Computed values

* hydroxylated anatase TiO2(001) (4.7 terminal OH nm⁻²), reaction O-TiBr3* + H2O → O-TiBr2(OH)* + HBr (co-reactant's ligand exchange; following O-H* + TiBr4 → O-TiBr3* + HBr; the grafted Ti is bonded to one O and one OH of the surface), 1.28 nm² cell: r2SCAN+rVV10 Ti–O distance for the bond formed in the reaction, in the product 1.77 Å